{"compound": "cubic SnAgNi2", "space_group": "Fm-3m", "method": "PBE", "mean density of states in a window of roughly ±0.2 eV centred on E_F [states/eV per atom]": 0.542, "average band velocity magnitude at E_F [10⁵ m/s]": 6.402}
{"compound": "L12 Zn3Nb", "method": "r2SCAN", "mean density of states in a window of roughly ±0.2 eV centred on E_F [states/eV per atom]": 0.329, "average band velocity magnitude at E_F [10⁵ m/s]": 5.715}
{"compound": "rhombohedral La2CH", "space_group": "R-3m", "method": "PBE", "mean density of states in a window of roughly ±0.2 eV centred on E_F [states/eV per atom]": 0.439, "average band velocity magnitude at E_F [10⁵ m/s]": 4.169}
{"compound": "monoclinic SnSi4CGe4", "space_group": "Cm", "method": "LDA", "mean density of states in a window of roughly ±0.2 eV centred on E_F [states/eV per atom]": 0.080}
{"compound": "cubic V3Ge", "space_group": "Pm-3m", "system": "at the lattice parameters of Nb3Ge", "method": "PBEsol", "mean density of states in a window of roughly ±0.2 eV centred on E_F [states/eV per atom]": 1.489}
{"compound": "ZrTiSe4", "space_group": "I-4m2", "method": "GFN1-xTB (tight binding)", "mean density of states in a window of roughly ±0.2 eV centred on E_F [states/eV per atom]": 0.533}
{"compound": "A15 AuTa3", "method": "WC", "mean density of states in a window of roughly ±0.2 eV centred on E_F [states/eV per atom]": 1.389}
{"compound": "TaWS2Se2", "space_group": "P3m1", "system": "-2.4% biaxial strain in the (0001) plane", "method": "PBE", "mean density of states in a window of roughly ±0.2 eV centred on E_F [states/eV per atom]": 0.443}